Simulation summary

A (001) thin film of Ru$_2$Al$_3$ (with a thickness of about 7 Å) was studied in DFT-PBE, where its a equals 3.105 Å, its ⟨d$_{NN}$⟩ equals 2.536 Å and its z$_{max}$ − z$_{min}$ of the atomic positions equals 5.474 Å.
WMo$_3$SSe$_7$ [P3m1] was studied in rev-vdW-DF2, where its a equals 3.286 Å and its lattice constant c equals 25.93 Å.